{"formula": "diffusion of the pair of substitutional P and a vacancy on Al sites along the Σ5 (310)[001] symmetric tilt grain boundary in CsCl-type RhAl", "xc": "RPBE", "remark": "not checked against measurements", "point-defect segregation energy from bulk RhAl (negative if exothermic) [eV]": -1.35}